Calculated properties

## Ta substituting for Ni at the Σ3 (111)[1-10] symmetric tilt grain boundary in CsCl-type NiAl, 1.76 solute atoms per nm²
PBEsol results
remark: not checked against measurements
segregation energy from the same sort of site in bulk NiAl (negative if bound) (most stable site): -0.66 eV